[r²SCAN on r²SCAN+rVV10 geometries] a free-standing (0001) film of 6 cation layers cut from hexagonal (P-3m1) La2O3, indexed on a 3.9 × 3.9 × 6.1 Å cell, 2×2 cell, bare, doped with 1 Si for La and 1 N for O per 53 Å² cell, dopants in the middle layers (remark: not checked against measurements): solution energy (taking up α-cristobalite and NH3 and giving off hexagonal La2O3 and H2O) = 3.377 eV per Si, absolute change on doping in the vacuum-level difference between the two faces = 0.31 eV
[PBEsol on r²SCAN+rVV10 geometries] isolated slab with 6 metal-atom layers built from bulk P21/c ZrO2 in the (-111) orientation, 2×1 lateral cell (89 Å²), no adsorbates, 1 substitutional Si at Zr sites, dopants in the film centre (remark: not checked against measurements): dissolution energy of SiO2 (α-cristobalite) with formation of monoclinic ZrO2 = 2.088 eV per Si, absolute change on doping in the vacuum-level difference between the two faces = 0.17 eV
[r²SCAN+rVV10] isolated slab with 6 metal-atom layers built from bulk P21/c Hf0.5Zr0.5O2 in the (-111) orientation, Hf and Zr in alternate planes, with 2 H2O taken up on each face, doped with 1 Si for Hf per 44 Å² cell, dopants in the outermost cation layer at the face with the higher vacuum level before doping (remark: not checked against measurements; includes a lasting rearrangement of the host): dissolution energy of SiO2 (α-cristobalite) with formation of monoclinic HfO2 = 0.743 eV per Si